## H₂* → 2 H* on O-precovered Ru(101̄5) (11.8 O/nm²), lateral cell area: 1.35 nm²
RPBE//rev-vdW-DF2 results
remark: not checked against measurements; the search may have missed a lower arrangement of the layer
ΔE of reaction with adsorbates at infinite separation: 0.06 eV

## the reaction SiBr3I* → SiBr2I* + Br* on Si-terminated tetragonal WSi2(112)
r2SCAN+rVV10//rev-vdW-DF2 results
remark: not checked against measurements; an adsorbate has partly split
ΔE of reaction with adsorbates at infinite separation: -1.50 eV

## reaction Ti(CH3)(Cp)* → Ti(Cp)* + CH3* on N/Ti-terminated TiN(100)
optB88-vdW//rev-vdW-DF2 results
remark: this method puts whole depositions too far uphill
ΔE of reaction with adsorbates at infinite separation: 1.13 eV

## SiHCl* → SiCl* + H* on Co(0001)
optB88-vdW//rev-vdW-DF2 results
remark: not checked against measurements
ΔE of reaction with adsorbates at infinite separation: -0.55 eV

## amorphous Si₃N₄ surface with 4.3 NH₂ nm⁻² and 4.3 NH nm⁻², reaction N-H* + Ru(cymene)(chd) → N-Ru(cymene)(chd·H)* (Ru(cymene)(chd) = (1,3-cyclohexadiene)(p-cymene)ruthenium) at a full inhibitor layer of acetic acid (bound by AcOH + NH2* → C2H3O2* + NH3; 4.3 per nm²), less one molecule per cell,, slab cell with a surface area of 1.16 nm²
optB88-vdW//r2SCAN+rVV10 results
remark: not checked against measurements; a spectator ligand has slipped on or left its metal; its edge-sharing tetrahedra may be unusually reactive; one patch of a glass that a learned potential made; the slab has a lower form
reaction energy with the products still adsorbed, referenced to the separated reactants: -0.10 eV

## H-terminated Si(100)-(2×1), one H per dimer atom, etch step (*Si)2(*SiH)GeH + F2(g) → (*Si)2GeHF + *SiHF (F2 breaking the Ge-Si dimer bond; Ge in place of the reacting Si atom), A = 1.18 nm² per surface cell
rev-vdW-DF2//r2SCAN+rVV10 results
remark: not checked against measurements
reaction energy relative to the separated reactants: -6.68 eV
lowest reaction energy found among the sites, separated reactants to product: -6.84 eV

## AlN(101̄0) passivated with NH₂ on Al and H on N, one on each top-layer atom, reaction N-H* + N-AlMe2* → (N)2AlMe* + CH4 (later ligand exchange; following N-H* + AlMe3 → N-AlMe2* + CH4; the grafted Al is bonded to one N and one NH2 of the surface), lateral cell area of 0.93 nm²
ωB97M-V//r2SCAN+rVV10 results
remark: not checked against measurements
ΔE_rxn (separated products): 0.72 eV
reaction energy to the separated products at the best site found: 0.37 eV
reaction energy with products still adsorbed: 0.58 eV
ΔE_des of the gaseous product: 0.14 eV

## OH-terminated SiO₂(101) (α-cristobalite, single silanols, 4.9 OH nm⁻²), etch step (*O)2HfF2 + HF(g) + H2O(g) → (*O)HfF3 + *OH + H2O(g) (HF breaking the Hf-O back bond, with H2O as the proton's relay; once the site has reacted with 1 HF; Hf in place of the reacting Si atom; the site also has a dative bond to *OH), 1.63 nm² slab model
RPBE//r2SCAN+rVV10 results
remark: not checked against measurements; other bonds change too
E(separated products) − E(separated reactants) at the best site found: -0.47 eV

## Si(001)-(2×1):H surface, apart from the reacting sites, reaction BH2* + H* → BH* + H2(g) (elimination from an adsorbed fragment; the group's H leaves with the other site's H) at neighbouring atoms of two dimers in one row (Ge-BH2 and Ge-H), lateral cell area of 2.36 nm²
r2SCAN+rVV10 results
remark: not checked against measurements; other bonds change too; the path's product lies well above the lowest; the surface rearranged as it relaxed
ΔE_rxn (separated products): 2.06 eV
reaction energy with products still adsorbed: 2.00 eV
ΔE_des of the gaseous product: 0.06 eV

## the reaction Si2H6* → SiH3SiH2* + H* on Rh(111) precovered with 4.0 Cl per nm², 1.01 nm² cell
r2SCAN+rVV10//rev-vdW-DF2 results
remark: not checked against measurements; it may split as it lands; a bond is so stretched that an adsorbate may be little more than its pieces; an adsorbed state may be short-lived; the slab's lower magnetic state isn't used
ΔE of reaction with adsorbates at infinite separation: -3.77 eV

## SiO_ads → O_ads + Si_ads step on the Si-terminated NbSi₂(101̄2) surface
rev-vdW-DF2 results
remark: not checked against measurements; the surface itself rearranges
ΔE of reaction with adsorbates at infinite separation: -0.34 eV

## decomposition of adsorbed Al(N(CH₃)₂)F₂ to surface-bound Al(N(CH₃)₂)F and one F adatom on the Al-terminated (110) surface of Al₃Ta
rev-vdW-DF2 results
remark: this method puts whole depositions too far uphill
ΔE of reaction with adsorbates at infinite separation: 0.78 eV

## clean Mo(110), reaction Mo(NMe2)4 → Mo(NMe2)3* + NMe2* (Mo(NMe2)4 = tetrakis(dimethylamido)molybdenum) at a full inhibitor layer of bis(dimethylamino)dimethylsilane (bound by SiMe2(NMe2)2 → SiC6H17N2* + ½ H2; 2.0 per nm²), less one molecule per cell,, slab cell with a surface area of 1.54 nm²
rev-vdW-DF2//r2SCAN+rVV10 results
remark: not checked against measurements; the inhibitors move aside, over an unknown barrier
reaction energy with the products still adsorbed, referenced to the separated reactants: -1.64 eV

## IrCl(CO)₃(a) → IrCl(CO)₂(a) + CO(a) on the iridium (111) surface
rev-vdW-DF2 results
remark: this method puts whole depositions too far uphill
ΔE of reaction with adsorbates at infinite separation: -0.59 eV

## H-containing amorphous SiOCN (11 at.% H, simulated as Si₄₀O₄₀N₁₈C₁₀H₁₄), reaction Si-C + HF → Si-F + H-C of one molecule with one Si-C bond, arithmetic mean across 3 typical bonds
rev-vdW-DF2 on r2SCAN+rVV10 geometries results
remark: the same calculation in r2SCAN+rVV10 missed its lab check on reaction energies; the glass is a bond-switching model
E(product) − E(empty glass) − E(free molecule): -0.45 eV

## the reaction NiF2* → NiF* + F* on Ni/Si-terminated NiSi(111)
RPBE//rev-vdW-DF2 results
remark: this method puts whole depositions too far uphill; a bond is so stretched that an adsorbate may be little more than its pieces
ΔE of reaction with adsorbates at infinite separation: -1.27 eV

## the reaction CHNH2* → NH2* + CH* on Ru/Si-terminated CsCl-type RuSi(110)
optB88-vdW//rev-vdW-DF2 results
remark: not checked against measurements
ΔE of reaction with adsorbates at infinite separation: 0.00 eV

## otherwise H-covered Ge(001)-2×1, reaction Br* + H* → HBr(g) (recombinative desorption) at the two atoms of one dimer (Ge-Br and Ge-H), 2.56 nm² cell
HSE06-D3(BJ)//r2SCAN+rVV10 with a ωB97M-V cluster correction results
remark: not checked against measurements
ΔE_rxn (separated products): 2.35 eV
reaction energy with products still adsorbed: 1.93 eV
ΔE_des of the gaseous product: 0.42 eV

## wurtzite-structure (B4) CoO(0001) with 5.7 bridging OH per nm², standing in for the native oxide of cobalt, reaction O-H* + Mo(NMe2)4 → O-Mo(NMe2)3* + HNMe2 (Mo(NMe2)4 = tetrakis(dimethylamido)molybdenum), slab cell with a surface area of 1.40 nm²
rev-vdW-DF2//r2SCAN+rVV10 results
remark: not checked against measurements; this method nearly closes the oxide's gap
reaction energy with the products still adsorbed, referenced to the separated reactants: -2.00 eV
ΔE_rxn (separated reactants → separated products): -1.41 eV
gaseous product desorption energy: 0.60 eV

## bare Pt(111), reaction Mo(NMe2)4 → Mo(NMe2)3* + NMe2* (Mo(NMe2)4 = tetrakis(dimethylamido)molybdenum), 1.07 nm² cell
r2SCAN+rVV10 results
remark: not checked against measurements; its electronic state is in doubt; other bonds change too
reaction energy from the separated reactants to the adsorbed products, with the surface annealed: -4.17 eV

## surface reaction AlH₃* + ScCl₃* ⟶ AlH₃Cl* + ScCl₂* on the Al/Sc-terminated Al₃Sc(111) slab
RPBE//rev-vdW-DF2 results
remark: this method puts whole depositions too far uphill
ΔE of reaction with adsorbates at infinite separation: 0.90 eV

## dissociation of adsorbed CH₃CHCH into CH₃CCH* and H* on Al-terminated RuAl(100)
rev-vdW-DF2 results
remark: not checked against measurements; the program warned about an electronic state
ΔE of reaction with adsorbates at infinite separation: 0.35 eV

## the reaction Ta(N(CH3)2)(NH2)* → Ta(N(CH3)2)* + NH2* on N-terminated ε-TaN(10-11)
optB88-vdW//rev-vdW-DF2 results
remark: this method puts whole depositions too far uphill
ΔE of reaction with adsorbates at infinite separation: -0.01 eV

## non-crystalline Al₂O₃ with 7.2 surface OH groups per square nanometer, reaction [C4H9O3P]H* + MoO2Cl2 → [C4H9O3P]MoOCl2(OH)* at a full inhibitor layer of butylphosphonic acid (bound by BuPO3H2 + OH* → PC4H10O3* + H2O; 5.4 per nm²), slab cell with a surface area of 1.11 nm²
ωB97M-V//r2SCAN+rVV10 results
remark: not checked against measurements; one patch of a glass that a learned potential made; the reference layer relaxed to a lower form; the slab has a lower form
reaction energy with the products still adsorbed, referenced to the separated reactants: -0.03 eV

## non-crystalline Ta₂O₅ with 4.7 surface OH groups per square nanometer, reaction OH* + BuPO3H2 → O2P(OH)Bu* + H2O (BuPO3H2 = butylphosphonic acid), slab cell with a surface area of 1.27 nm²
rev-vdW-DF2//r2SCAN+rVV10 results
remark: not checked against measurements; one patch of a glass that a learned potential made; the slab has a lower form
reaction energy with the products still adsorbed, referenced to the separated reactants: -1.93 eV
ΔE_rxn (separated reactants → separated products): -0.74 eV
gaseous product desorption energy: 1.20 eV

## reaction AlH2(Cp)* → AlH2* + (Cp)* on Al/Rh-terminated RhAl(110)
RPBE//rev-vdW-DF2 results
remark: this method puts whole depositions too far uphill
ΔE of reaction with adsorbates at infinite separation: -0.03 eV

## Cu₂O(100) with 5.6 bridging OH/nm² (model of native copper oxide), reaction O-[C3H9Si]* + MoCl5 → O-MoCl4* + [C3H9Si]Cl at a full inhibitor layer of (dimethylamino)trimethylsilane (bound by SiMe3(NMe2) + H* → SiC3H9* + C2H7N; 2.8 per nm²), less one molecule per cell,, slab cell with a surface area of 1.43 nm²
optB88-vdW//r2SCAN+rVV10 results
remark: not checked against measurements; other bonds change too
reaction energy with the products still adsorbed, referenced to the separated reactants: -1.29 eV
ΔE_rxn (separated reactants → separated products): -0.60 eV

## dissociation of adsorbed CH₃Br into CH₃* and Br* on Si-terminated Mo₃Si(110)
optB88-vdW//rev-vdW-DF2 results
remark: not checked against measurements
ΔE of reaction with adsorbates at infinite separation: -1.26 eV

## CHNH(a) → CH(a) + NH(a) on the nickel (111) surface
r2SCAN+rVV10//rev-vdW-DF2 results
remark: not checked against measurements
ΔE of reaction with adsorbates at infinite separation: -0.35 eV

## reaction TaH(Cp)* → TaH* + (Cp)* on Si-terminated TaSi2(10-12)
RPBE//rev-vdW-DF2 results
remark: this method puts whole depositions too far uphill; the surface itself rearranges
ΔE of reaction with adsorbates at infinite separation: 2.60 eV

## the reaction CHNH2* → NH2* + CH* on Co/Si-terminated CoSi(100)
r2SCAN+rVV10//rev-vdW-DF2 results
remark: not checked against measurements; the energy of spin polarization is rev-vdW-DF2's; the slab's lower magnetic state isn't used
ΔE of reaction with adsorbates at infinite separation: -0.52 eV

## reaction Mo(N(CH3)2)2(NH2)* → Mo(N(CH3)2)2(NH)* + H* on Mo/N-terminated β-Mo2N(001)
rev-vdW-DF2 results
remark: this method puts whole depositions too far uphill
ΔE of reaction with adsorbates at infinite separation: -0.22 eV